Simulation summary

[transition-state theory on HSE06-D3(BJ)//r2SCAN+rVV10] amorphous HfO2 surface bearing 6.7 OH groups per nm², reaction [C7H5O2]* + Hf(NMe2)4 → NMe2* + [C7H5O2]Hf(NMe2)3* (Hf(NMe2)4 = tetrakis(dimethylamido)hafnium) at a full inhibitor layer of benzoic acid (bound by PhCOOH + OH* → C7H5O2* + H2O; 5.0 per nm²), less one molecule per cell,, cell footprint 1.19 nm², gas pressure set to 10 Pa (remark: not checked against measurements; from a constrained structure, not a true saddle; one patch of a glass that a learned potential made; the final products' energy is unknown; with estimated vibrations): log10(r_net / s⁻¹) per site at 150 °C, competing reactions neglected = -47.5, log10(r_net / s⁻¹) per site at 250 °C, competing reactions neglected = -39.9, log10(r_net / s⁻¹) per site at 350 °C, competing reactions neglected = -34.7
[transition-state theory on ωB97M-V//r2SCAN+rVV10] hydroxylated SiO2(101) in the α-cristobalite phase with 4.9 single (Q³) silanol sites per nm², reaction O-H* + Hf(MeCp)2Me(OMe) → O-Hf(MeCp)2(OMe)* + CH4 (Hf(MeCp)2Me(OMe) = methoxo(methyl)bis(methylcyclopentadienyl)hafnium), cell footprint 1.63 nm², gas pressure set to 10 Pa (remark: r2SCAN+rVV10 missed its lab check on sticking probabilities; an upper limit; with estimated vibrations): log10(r_net / s⁻¹) per site at 150 °C, competing reactions neglected = -2.5, log10(r_net / s⁻¹) per site at 250 °C, competing reactions neglected = -3.0, log10(r_net / s⁻¹) per site at 350 °C, competing reactions neglected = -3.3, log10(r_net / s⁻¹) per site at 450 °C, competing reactions neglected = -3.5